Within MS2, CdHgZn2Se4 (space group Cm, no. 8) (uniaxially strained by +2% along [100], zero transverse strain) is found to have a computed band-gap energy of 0.5 eV.

Within mBEEF, SiGe4C (space group I-4m2, no. 119) (at 3 GPa) is found to have a computed band-gap energy of 0.0 eV.

Within PBEsol, LuCd2 (space group P6/mmm, no. 191) is found to have a computed band-gap energy of 0.0 eV.

YAgIn5 (space group P4/mmm) was studied in PBEsol, where its computed band-gap energy equals 0.0 eV.

Within HSE06, TiCu2 (space group Fd-3m) is found to have a computed band-gap energy of 0.0 eV.

Within r²SCAN, Au3PSSe3 (space group Cm, no. 8) (remark: doubtful: the gap is so narrow that the bands may be crossed or inverted) is found to have a computed band-gap energy of 0.1 eV.

Within B1WC, RbScZnCl6 (space group P312, no. 149) is found to have a computed band-gap energy of 5.1 eV.

K2NiF4-type Ba2ZrO4 was studied in HSE06, where its computed band-gap energy equals 4.6 eV.